Crystal, Space group, Case, Theory, Result
ordered CdSnP₀.₅Sb₁.₅, No. 5, -, PBEsol, computed occupied-unoccupied gap 0.000 eV
VAgF₆, No. 132, "neutral vanadium-on-Ag antisite defect, 32-atom simulation cell", DD-PBE0, computed occupied-unoccupied gap 2.688 eV; total magnetic moment per cell 4 μ_B; largest on-site spin moment 1.613 μ_B
ordered GaP₀.₁₂₅As₀.₇₅Sb₀.₁₂₅, No. 8, "substitutional Ge on the As site (Ge_As) (site 4 of 6), dopant: Ge, 16.7%", PBEsol, computed occupied-unoccupied gap 0.000 eV
SbTe, P-3m1, -, r²SCAN-L, computed occupied-unoccupied gap 0.015 eV